Calculations on Sn2Si2CGe3 (space group Cmm2) with HSE06 yield a formation energy of 0.28 eV per atom. With PBEsol, we obtain for a neutral Br vacancy defect (v_Br) (next to 1 Br) in AuCs2Br7 (space group I4/mmm) (pure-element reservoirs, 30-atom supercell) a formation energy of 1.37 eV. Calculations on Cs2GeBr6 (space group Fm-3m) with PET-OMAD-S+D3(BJ) (machine-learned potential) (remark: without LO-TO splitting) yield a highest zone-center phonon frequency of 220 cm⁻¹. Calculations on a (0 0 1)-oriented lutetium niobate surface (space group C2/m) (13.5 Å thin film) with r²SCAN yield an ionization potential of 7.69 eV. With r²SCAN, we obtain for a neutral Ge vacancy defect (v_Ge) (4-fold site) in Ir2LaGe2 (space group P4/nmm) (30-atom simulation cell) a mean outward shift of the defect site's first shell of neighbours of -0.037 Å and a largest shift of a host atom of 0.114 Å. With LDA, we obtain for a neutral Zn vacancy defect (v_Zn) (site 1 of 4) in Zn4CdMg3O8 (space group P3m1) (48-atom simulation cell) (remark: doubtful: the moment doesn't fit the electron count, so bands are partly filled on this k-mesh) a net spin moment of the cell of 1.205 μB and a largest spin moment on one atom of 0.236 μB. With r2SCAN+D3(BJ)-ATM, we obtain for the (100) surface of Ag2InGaTe4 (space group I-42m) (6.3 Å film) an electron affinity of 3.84 eV. Calculations on Cs2MnI6 (space group Fm-3m) with MS0 yield a formation energy of -1.13 eV per atom. Calculations on substitutional Cu on the Ge site (Cu_Ge) in Al3ZnCa3Ge2 (space group P31m) (on 1 of 6 sublattice sites) with HSE06 yield a substitution energy of 1.06 eV. With MS0, we obtain for In6GaP4As3 (space group P1) a theoretical widest gap near the Fermi level of 0.555 eV and a theoretical gap between filled and empty levels of 0.555 eV. With PET-OMat-S (machine-learned potential), we obtain for a (1 1 0)-oriented Al2NiNb surface (space group P4/mmm) (10.1 Å thin film) a surface energy of 1.75 J/m². With HSE06, we obtain for a (1 0 0)-oriented CdSbSe2I surface (space group C2/m) (13.5 Å thin film) an electron affinity of 4.55 eV.